Task: estimate the r2SCAN+rVV10 result for Sc$_2$Zr$_3$Te$_6$ (P$\bar{3}$1m).
Answer: formation energy -1.16 eV/atom

Task: estimate the r²SCAN result for RbNaAl$_2$(CN$_2$)$_4$ (P4$_1$22).
Answer: formation energy -0.59 eV/atom

Q: What does r2SCANh give for Ga$_3$N$_2$O$_2$F$_{11}$ (C2/c)?
A: The formation energy is -2.12 eV/atom.

Task: estimate the r2SCAN+rVV10 result for Ga$_2$Al$_7$As$_9$ (P6$_3$cm).
Answer: formation energy -0.57 eV/atom

Task: estimate the r2SCAN+rVV10 result for DyTa3Se6 (P6322).
Answer: formation energy -1.23 eV/atom

Q: What does r²SCAN give for Si13C12N (R3)?
A: The formation energy is -0.32 eV/atom.

Task: estimate the r²SCAN result for Fe$_4$RuSi$_5$ (R$\bar{3}$m).
Answer: formation energy -0.32 eV/atom

Task: estimate the r2SCAN+D4 result for Bi$_2$GeSe$_4$ (R$\bar{3}$m).
Answer: formation energy -0.35 eV/atom

Q: What does r²SCAN give for La2Cu3Ga5 (P4mm)?
A: The formation energy is -0.52 eV/atom.

Q: What does r²SCAN give for Ca$_3$LaV$_4$O$_{12}$ (Im$\bar{3}$)?
A: The formation energy is -3.10 eV/atom.

Q: What does DFT-LDA give for Nb$_{12}$SnGe$_3$ (Fm$\bar{3}$)?
A: The formation energy is -0.30 eV/atom.

Q: What does r2SCAN+rVV10 give for Ti$_3$Ag (Pm$\bar{3}$m)?
A: The formation energy is 0.10 eV/atom.

Q: What does r²SCAN give for MgRh2PdBi2 (Cmmm)?
A: The formation energy is -0.19 eV/atom.

Q: What does r²SCAN give for CdAlGe$_3$Si$_3$AsS (R3m)?
A: The formation energy is -0.24 eV/atom.

Q: What does r2SCAN+rVV10 give for Hg3As4O8 (P21/c)?
A: The formation energy is -0.99 eV/atom.

Task: estimate the r²SCAN result for CuSc$_2$PS$_2$ (R3m).
Answer: formation energy -1.55 eV/atom